- Al₃AsSb₂ (P3m1), [0001] axis strained uniaxially by -1.5%: LAK effective mass of electrons 0.15 m_e
- tetragonal BaMoO₄, at 6 GPa: DFT-LDA effective mass of electrons 1.59 m_e
- chalcopyrite LiGaTe₂ (I-42d): DFT-LDA effective mass of electrons 0.47 m_e
- Ga2ScInN4 (R-3m): DFT (PBEsol) effective mass of electrons 0.30 m_e